With PET-OMAD-S (machine-learned potential), we obtain for CMo2Zn (space group R3m, rhombohedral) a shear modulus (VRH average) of 91.87 GPa, a Young's modulus (Voigt–Reuss–Hill average) of 233.9 GPa, an elastic stiffness coefficient c11 of 286.6 GPa, an elastic stiffness coefficient c12 of 89.71 GPa, an elastic stiffness coefficient c13 of 130.8 GPa and an elastic stiffness coefficient c33 of 269.0 GPa.
With PET-OMat-S (machine-learned potential), we obtain for B2Co2LaN3Y2 (space group I4/mmm, tetragonal) a shear modulus (VRH average) of 88.45 GPa, a Young's modulus (Voigt–Reuss–Hill average) of 225.1 GPa, an elastic stiffness coefficient c11 of 270.3 GPa, an elastic stiffness coefficient c12 of 116.2 GPa, an elastic stiffness coefficient c13 of 109.1 GPa and an elastic stiffness coefficient c33 of 273.9 GPa.
With GGA-PBEsol, we obtain for FeHO3Sr2 (space group Immm, orthorhombic) (remark: doubtful) a shear modulus (VRH average) of 68.39 GPa, a Young's modulus (Voigt–Reuss–Hill average) of 171.5 GPa, a VRH Poisson's ratio of 0.254, a longitudinal wave velocity of the polycrystalline aggregate of 6.120 km/s, an aggregate shear-wave velocity VS of 3.515 km/s and a Debye temperature from elastic constants of 507.7 K.
Calculations on Zn2Si2As3Sb (space group C2) with r²SCAN yield a shear modulus (VRH average) of 44.87 GPa, a Young's modulus (Voigt–Reuss–Hill average) of 111.3 GPa, a VRH Poisson's ratio of 0.240, a longitudinal wave velocity of the polycrystalline aggregate of 5.200 km/s and an aggregate shear-wave velocity VS of 3.041 km/s.
With rev-vdW-DF2, we obtain for I2OS (space group P21/m, monoclinic) a shear modulus (VRH average) of 8.36 GPa, a Young's modulus (Voigt–Reuss–Hill average) of 19.94 GPa and a VRH Poisson's ratio of 0.192.
With SevenNet-l3i5 (machine-learned potential), we obtain for FeIr3 (space group I4/mmm, tetragonal) a shear modulus (VRH average) of 113.9 GPa, a Young's modulus (Voigt–Reuss–Hill average) of 304.2 GPa, an elastic stiffness coefficient c11 of 394.5 GPa, an elastic stiffness coefficient c12 of 312.7 GPa, an elastic stiffness coefficient c13 of 233.7 GPa and an elastic stiffness coefficient c33 of 432.7 GPa.
Calculations on Hf6RhPb2 (space group P-62m) with SevenNet-0 (machine-learned potential) yield a shear modulus (VRH average) of 20.62 GPa, a Young's modulus (Voigt–Reuss–Hill average) of 58.12 GPa, an elastic stiffness coefficient c11 of 127.8 GPa, an elastic stiffness coefficient c12 of 97.84 GPa, an elastic stiffness coefficient c13 of 96.58 GPa and an elastic stiffness coefficient c33 of 123.1 GPa.
With WC, we obtain for BiISr2 (space group P4/mmm, tetragonal) a shear modulus (VRH average) of 16.14 GPa, a Young's modulus (Voigt–Reuss–Hill average) of 41.45 GPa, an elastic stiffness coefficient c11 of 47.75 GPa, an elastic stiffness coefficient c12 of 33.43 GPa, an elastic stiffness coefficient c13 of 6.56 GPa and an elastic stiffness coefficient c33 of 102.6 GPa.
Calculations on CoCu5 (space group P2/m) with MACE-MPA-0 (machine-learned potential) yield a shear modulus (VRH average) of 55.65 GPa, a Young's modulus (Voigt–Reuss–Hill average) of 147.3 GPa, a VRH Poisson's ratio of 0.323, a longitudinal wave velocity of the polycrystalline aggregate of 4.917 km/s, an aggregate shear-wave velocity VS of 2.513 km/s and a Debye temperature from elastic constants of 367.9 K.
Calculations on BiKSSe (space group Cm, monoclinic) with PET-OMAD-S+D3(BJ) (machine-learned potential) yield a shear modulus (VRH average) of 24.14 GPa, a Young's modulus (Voigt–Reuss–Hill average) of 60.67 GPa, an ω_max(Γ) of the simulation cell of 231.0 cm-1, a total energy with respect to the R3m configuration with 33% unlike-atom pairs of 4.317 meV per atom, a VRH Poisson's ratio of 0.256 and a longitudinal wave velocity of the polycrystalline aggregate of 3.642 km/s.
Calculations on Ni2AgCu5 (space group C2/m) with PET-OMat-S (machine-learned potential) yield a shear modulus (VRH average) of 51.73 GPa, a Young's modulus (Voigt–Reuss–Hill average) of 139.0 GPa, a VRH Poisson's ratio of 0.343, a longitudinal wave velocity of the polycrystalline aggregate of 4.858 km/s, an aggregate shear-wave velocity VS of 2.372 km/s and a Debye temperature from elastic constants of 344.1 K.
With GGA-PBEsol, we obtain for AlPt7 (space group Fm-3m, cubic) a shear modulus (VRH average) of 78.29 GPa, a Young's modulus (Voigt–Reuss–Hill average) of 214.2 GPa, an elastic stiffness coefficient c11 of 354.6 GPa, an elastic stiffness coefficient c12 of 228.5 GPa, an elastic stiffness coefficient c44 of 90.49 GPa and a VRH Poisson's ratio of 0.368.
Calculations on AsRhS (space group Pmn21, orthorhombic) with PET-MAD-S 1.6 (machine-learned potential) yield a shear modulus (VRH average) of 78.21 GPa, a Young's modulus (Voigt–Reuss–Hill average) of 198.3 GPa, a VRH Poisson's ratio of 0.268, a longitudinal wave velocity of the polycrystalline aggregate of 5.977 km/s, an aggregate shear-wave velocity VS of 3.367 km/s and a Debye temperature from elastic constants of 435.1 K.
Calculations on CrPt4AuP (space group P4/mmm) (on the lattice of CrPt4CoP) with PET-OMat-S (machine-learned potential) yield a shear modulus (VRH average) of 80.26 GPa, a Young's modulus (Voigt–Reuss–Hill average) of 222.6 GPa, an elastic stiffness coefficient c11 of 407.0 GPa, an elastic stiffness coefficient c12 of 317.5 GPa, an elastic stiffness coefficient c13 of 259.0 GPa and an elastic stiffness coefficient c33 of 456.2 GPa.
With EAM (force field), we obtain for FeNiPdPt (space group Pmm2, orthorhombic) a shear modulus (VRH average) of 55.19 GPa, a Young's modulus (Voigt–Reuss–Hill average) of 151.5 GPa, a VRH Poisson's ratio of 0.372, a longitudinal wave velocity of the polycrystalline aggregate of 4.494 km/s, an aggregate shear-wave velocity VS of 2.026 km/s and a Debye temperature from elastic constants of 290.5 K.
With GGA-PBEsol, we obtain for AsInS3Se (space group P1, triclinic) a shear modulus (VRH average) of 10.17 GPa, a Young's modulus (Voigt–Reuss–Hill average) of 25.83 GPa, a VRH Poisson's ratio of 0.270, a longitudinal wave velocity of the polycrystalline aggregate of 2.874 km/s and an aggregate shear-wave velocity VS of 1.613 km/s.